First-principles data

Within RPBE on r2SCAN geometries, one impact of a neutral 25 eV H atom on rearranged form of amorphous Al2O3 with F (incident along the normal, aimed at a point 0.1 Å from the highest Al atom, on a line that passes 0.84 Å from F 1.3 Å above the top and 0.10 Å from Al at the top, slab at 0 K, at the moment of the greatest force on the projectile) (remark: not checked against measurements; one trajectory, not a mean; a learned potential made the glass) is found to have a potential energy V (zero for the slab at rest with the projectile far away) of 21.46 eV.

Within TASK on r2SCAN+rVV10 geometries, a shorted capacitor of polar (Pca21) Hf0.5Zr0.5O2 (001) between W(110) electrodes (8 cation planes thick, ordered alloy, bcc W strained to fit the film, abrupt single-domain model, polarization counted from cubic fluorite, with Pt in place of the metal of the electrode's first plane at its top interface, polarized toward the top interface) (remark: the same calculation in HSE06 missed its lab check; an electrode reconstructed) is found to have an electron SBH at the interface on the tail side of the polarization vector of 2.11 eV, an electron barrier height for polarization directed toward the interface of 3.59 eV, an EF − EV at the interface that the polarisation points away from of 3.29 eV and a p-type SBH (polarization into the interface) of 1.81 eV.

Within PBEsol ΔSCF on HSE06 geometries, an N atom (bonded to 2 Al at 1.87 to 1.89 Å and 2 Ga at 1.95 to 1.99 Å; 3.3 Å from the defect's centre; 4.1 Å into the Al0.25Ga0.75N from the interface at the Ga face (0001) of Al0.25Ga0.75N) at an N vacancy (charge -1; 4.0 Å into the Al0.25Ga0.75N from the interface at the Ga face (0001) of Al0.25Ga0.75N) in a stack of Al₂O₃-covered Al₀.₂₅Ga₀.₇₅N(0001) (remark: atoms' shifts narrowly missed their lab check; one small model of the interface; the glass has partly ordered) is found to have a ΔEB(N 1s) with respect to the mean EB inside the Al₀.₂₅Ga₀.₇₅N without the defect of -0.82 eV, a N 1s core-level shift in the initial-state approximation, relative to the average for atoms inside the Al₀.₂₅Ga₀.₇₅N in the absence of the defect of -0.78 eV and a final-state contribution to the N 1s binding-energy shift relative to the mean line inside defect-free Al₀.₂₅Ga₀.₇₅N of -0.04 eV.

Within harmonic transition-state theory on RPBE//rev-vdW-DF2, the reaction Hf(CH3)2* → Hf(CH3)* + CH3* on Hf/N-terminated HfN(100) is found to have a log10(kf/s⁻¹) at 200 °C of -1.2, a log10(kf/s⁻¹) at 300 °C of 1.3, a log10(kf/s⁻¹) at 400 °C of 3.0 and a log10 of the reverse rate coefficient in s⁻¹ per surface site at 300 °C, for unit coverages of the reacting species of 6.2.